According to r2SCAN+rVV10, HBr/GaAs(110) (2.2 molecules nm⁻² adsorbed on the clean surface) (1.35 nm² surface cell) (remark: from a provisional projection) has a H-As ICOHP (avg.), added H attached to 1 As of -6.09 eV and an ICOBI_avg (H–As) for added H with 1 H–As bonds of 0.93.